BaMg2Hg2 in I4/mmm, wavelength: 555, thickness: 10
functional: PBEsol
yellowness b*: 5
chroma C*: 5
share of sunlight that a flat surface absorbs: 30 %
transmittance of daylight through a film 10 nm thick: 34 %
width of the hyperbolic range of photon energy: 0.00 eV
contrast of the reflectance between polarisations at 555 nm: 16 points

Li2Mg2Ga5Al in P4/mmm, wavelength: 300, thickness: 10
functional: PBEsol
yellowness b*: -3
chroma C*: 4
share of sunlight that a flat surface absorbs: 18 %
transmittance of daylight through a film 10 nm thick: 17 %
width of the hyperbolic range of photon energy: 0.00 eV
contrast of the reflectance between polarisations at 300 nm: 2 points

Li9Hg in R-3m, wavelength: 555, thickness: 10
functional: PBEsol
yellowness b*: 9
chroma C*: 10
share of sunlight that a flat surface absorbs: 12 %
transmittance of daylight through a film 10 nm thick: 70 %
width of the hyperbolic range of photon energy: 0.00 eV
contrast of the reflectance between polarisations at 555 nm: 2 points

fluorite-type PtGa2, wavelength: 633, thickness: 10
functional: PBEsol
yellowness b*: 30
chroma C*: 31
share of sunlight that a flat surface absorbs: 24 %
transmittance of daylight through a film 10 nm thick: 50 %
width of the hyperbolic range of photon energy: 0.00 eV
contrast of the reflectance between polarisations at 633 nm: 0 points

MgPd2Cd2 in I4/mmm, wavelength: 633, thickness: 10
functional: PBEsol
yellowness b*: 11
chroma C*: 12
share of sunlight that a flat surface absorbs: 26 %
transmittance of daylight through a film 10 nm thick: 46 %
width of the hyperbolic range of photon energy: 0.00 eV
contrast of the reflectance between polarisations at 633 nm: 9 points

NaSr3Mg4Rh2 in Pm, wavelength: 633, thickness: 10
functional: r2SCAN
yellowness b*: 3
chroma C*: 3
share of sunlight that a flat surface absorbs: 34 %
transmittance of daylight through a film 10 nm thick: 44 %
width of the hyperbolic range of photon energy: 0.00 eV
contrast of the reflectance between polarisations at 633 nm: 17 points

Pd3ZnIn2 in P-3m1, wavelength: 633, thickness: 10
functional: PBEsol
yellowness b*: 8
chroma C*: 24
share of sunlight that a flat surface absorbs: 28 %
transmittance of daylight through a film 10 nm thick: 61 %
width of the hyperbolic range of photon energy: 0.00 eV
contrast of the reflectance between polarisations at 633 nm: 3 points

HfCu2Si2 in I4/mmm, wavelength: 633, thickness: 10
functional: PBEsol
yellowness b*: 3
chroma C*: 3
share of sunlight that a flat surface absorbs: 42 %
transmittance of daylight through a film 10 nm thick: 20 %
width of the hyperbolic range of photon energy: 0.00 eV
contrast of the reflectance between polarisations at 633 nm: 2 points

V2CrB6 in P6/mmm, wavelength: 633, thickness: 10
functional: PBEsol
yellowness b*: 5
chroma C*: 7
share of sunlight that a flat surface absorbs: 37 %
transmittance of daylight through a film 10 nm thick: 29 %
width of the hyperbolic range of photon energy: 0.00 eV
contrast of the reflectance between polarisations at 633 nm: 12 points

ScI2 in P-3m1, wavelength: 633, thickness: 10
functional: PBEsol
yellowness b*: -17
chroma C*: 17
share of sunlight that a flat surface absorbs: 68 %
share of daylight that a film 10 nm thick passes: 92 %
width of the hyperbolic range of photon energy: 1.15 eV

TiIrSn4 in P4/nbm, wavelength: 633, thickness: 10
functional: PBEsol
yellowness b*: -1
chroma C*: 2
share of sunlight that a flat surface absorbs: 42 %
transmittance of daylight through a film 10 nm thick: 15 %
width of the hyperbolic range of photon energy: 0.00 eV
contrast of the reflectance between polarisations at 633 nm: 5 points

Zn2F5 in Cmmm, wavelength: 633, thickness: 10
functional: PBEsol
yellowness b*: 21
chroma C*: 21
share of sunlight that a flat surface absorbs: 52 %
transmittance of daylight through a film 10 nm thick: 95 %
width of the hyperbolic range of photon energy: 1.08 eV
contrast of the reflectance between polarisations at 633 nm: 77 points

LiCaCd in Imma, wavelength: 633, thickness: 10
functional: PBEsol
yellowness b*: 10
chroma C*: 10
share of sunlight that a flat surface absorbs: 23 %
transmittance of daylight through a film 10 nm thick: 54 %
width of the hyperbolic range of photon energy: 0.00 eV
contrast of the reflectance between polarisations at 633 nm: 15 points

LiGe in P4/mmm, wavelength: 633, thickness: 10
functional: PBEsol
yellowness b*: 13
chroma C*: 14
share of sunlight that a flat surface absorbs: 16 %
transmittance of daylight through a film 10 nm thick: 31 %
width of the hyperbolic range of photon energy: 1.02 eV
contrast of the reflectance between polarisations at 633 nm: 7 points

CsKAu in Pnma, wavelength: 633, thickness: 10
functional: r2SCAN
yellowness b*: 46
chroma C*: 49
share of sunlight that a flat surface absorbs: 59 %
transmittance of daylight through a film 10 nm thick: 80 %
width of the hyperbolic range of photon energy: 0.00 eV
contrast of the reflectance between polarisations at 633 nm: 5 points

Pb3Zn17S17 in P3m1, wavelength: 555, thickness: 200
functional: r2SCAN
yellowness b*: -3
chroma C*: 5
share of sunlight that a flat surface absorbs: 76 %
transmittance of daylight through a film 200 nm thick: 5 %
width of the hyperbolic range of photon energy: 0.44 eV
contrast of the reflectance between polarisations at 555 nm: 18 points